Simulation summary

Nb2 Sc1 Tc2 (I4/mmm) by r2SCAN => net spin moment 0.00 μB/atom
Lu2 S2 Se1 (Fddd) by r2SCAN+rVV10 => net spin moment 0.00 μB/atom
S1 Sn1 (Pca21) by r2SCAN+rVV10 => net spin moment 0.00 μB/atom
As3 Ba1 Ir1 (I4mm) by r2SCAN => net spin moment 0.00 μB/atom
Fe1 Mg1 N4 Si2 (Pc) by r2SCAN => net spin moment 0.00 μB/atom
B4 C1 K1 N3 (Pmm2) by r2SCAN => net spin moment 0.00 μB/atom
Cl1 I1 Pb1 (Pnma) by r2SCAN+rVV10 => net spin moment 0.00 μB/atom
C2 Sn1 Zr3 (P63/mmc) by r2SCAN => net spin moment 0.00 μB/atom
Ga3 K1 O5 (Pna21) by r2SCAN => net spin moment 0.00 μB/atom
Ir3 Mn1 (P63/mmc) by r2SCAN => net spin moment 0.00 μB/atom
F2 Zn1 (Fm-3m) by r2SCAN => net spin moment 0.00 μB/atom
K3 Mo1 O5 (P4/nmm) by r2SCAN+U => net spin moment 0.00 μB/atom
C3 La1 Nb2 (Immm) by r2SCAN => net spin moment 0.00 μB/atom
Al2 Mg2 Se3 Te2 (P-3m1) by r2SCAN+rVV10 => net spin moment 0.00 μB/atom
Cd2 Se3 Zn1 (Cc) by HSE06 => net spin moment 0.00 μB/atom
Au6 Pb1 Sn1 (P4/nmm) by PBEsol => net spin moment 0.00 μB/atom
Be2 Ca1 N2 (P4/mbm) by r2SCAN => net spin moment 0.00 μB/atom
delafossite YCuO2 (R-3m) by r2SCAN => net spin moment 0.00 μB/atom
CoCuZnGa (F-43m) by r2SCAN => net spin moment 0.00 μB/atom
Co1 Sb2 (P21212) by r2SCAN => net spin moment 0.00 μB/atom
Cd4 Zr5 (P4/mmm) by PBEsol => net spin moment 0.00 μB/atom
F7 Nb1 Sc1 (P42nm) by BEEF-vdW (remark: the magnetic order is undecided) => net spin moment 0.00 μB/atom
GaCr8Te16 (P-3m1) by r2SCAN+rVV10 => net spin moment 0.00 μB/atom
Mg10 Sb2 Te7 (C2) by r2SCAN+rVV10 => net spin moment 0.00 μB/atom
Cr6 La1 Lu3 O24 (C2) by r2SCAN => net spin moment 0.00 μB/atom
Ag1 Cu4 O8 Pt3 (P2/m) by r2SCAN => net spin moment 0.06 μB/atom
Al2 Lu1 O6 Y1 (Pmn21) by r2SCAN => net spin moment 0.00 μB/atom
Ba3 O32 P8 V4 Zn1 (P1) by r2SCAN+U => net spin moment 0.00 μB/atom
Mn1 Ni24 O30 Zn5 (C2/m) by r2SCAN+U => net spin moment 0.00 μB/atom
Bi4 O18 Ti9 (Pmmm) by r2SCAN => net spin moment 0.00 μB/atom
Ge7 O48 Os1 Ti16 (P222) by HSE06 => net spin moment 0.00 μB/atom
Al2 Be1 Pd3 (Cmmm) by PBEsol => net spin moment 0.00 μB/atom